bare Ru(0001), reaction MoO2Cl2 → MoOCl2* + O* at a full inhibitor layer of acetylacetone (enol) (bound by Hacac → C5H7O2* + ½ H2; 2.5 per nm²), 1.57 nm² cell by r²SCAN+rVV10 (remark: the inhibitors move aside, over an unknown barrier) => Bader charge of the reacting Ru atom at the transition state 0.16 e, Bader charge of the reacting Mo atom at the transition state 1.66 e, Bader charge of the reacting O atom at the transition state -0.93 e